Calculated properties

Compound & Symmetry & Functional & Remark & Effective mass of electrons [m₀] \\
\hline
I4MgNa2 & I4/mmm, tetragonal & TASK & - & 0.55 \\
CsH2I4Na & I422, tetragonal & r²SCAN & - & 0.37 \\
B2Ba3O12Sn3 & P-62m, hexagonal & LDA & - & 0.45 \\
Na2ZnSnCl6 & R3 & r²SCAN & - & 0.73 \\
CdIn4P4Se & R3m, rhombohedral & GGA-PBEsol & - & 0.04 \\
AgLiP2Sr2 & P-6m2, hexagonal & AM05 & - & 0.40 \\
AlO4V & P2/c, monoclinic & r²SCAN & - & 2.01 \\
AlO3Si & P-31m, trigonal & r2SCAN+D3(BJ)-ATM & - & 1.12 \\
Rb2LuGaCl6 & R-3 & HSE06 & - & 0.80 \\
ScNaTe2 & P-3m1 & GGA-PBEsol & - & 0.70 \\
Ag2BrH6IN2 & Pm, monoclinic & GGA-PBEsol & - & 0.39 \\
AgAl4ScSe8 & R3m, rhombohedral & SCAN+rVV10 & - & 0.15 \\
P6SiSn2Zn3 & C2, monoclinic & vdW-DF-C09 & - & 0.18 \\
F6O2PSb & P-1, triclinic & r2SCAN+D3(BJ) & - & 0.97 \\
AsP6Sb & R3, rhombohedral & GGA-PBEsol & doubtful & 0.25 \\
NOV & I41md, tetragonal & HSE06 & - & 0.49 \\
NaRbS4Sb2 & C2, monoclinic & r²SCAN & - & 0.50 \\
BiPSr2Zn & P21/m, monoclinic & GGA-PBEsol & doubtful: the gap is so narrow that the bands may be inverted & 0.52 \\
BaBrSe & Immm, orthorhombic & PBEsol+D3(BJ) & - & 0.54 \\
Ag2BeGeS4 & I-42m, tetragonal & GGA-PBEsol & - & 0.18 \\
CdH5Rb3 & I4/mcm, tetragonal & r²SCAN & - & 0.57 \\
Mg2TaN3 & C2/m & GGA-PBEsol & - & 0.38 \\
BaCd2O5Sr2 & C2/m, monoclinic & HISS+SOC & - & 0.34 \\
Al2In2P3Sb & Pmm2 & HISS+SOC & - & 0.28 \\
Ag8F6S & R-3, rhombohedral & HSE06 & - & 0.39 \\
AlAs4B2In & Pmm2, orthorhombic & r²SCAN & - & 0.21 \\
CdMgP4Si2 & I-4, tetragonal & LDA & - & 0.41 \\
Cd3Ga3I3SeTe2 & P31m, trigonal & rVV10 & - & 0.09 \\
CsF5K4 & C2/m, monoclinic & PBEsol+D3(BJ) & - & 0.49 \\
BaCa4P4Sr & C2/m, monoclinic & mBEEF & doubtful & 0.71 \\
GaAl4As2P3 & I-4m2 & r²SCAN & doubtful & 0.36 \\
Cs4FI3 & Pm-3m, cubic & GGA-PBEsol & - & 0.37 \\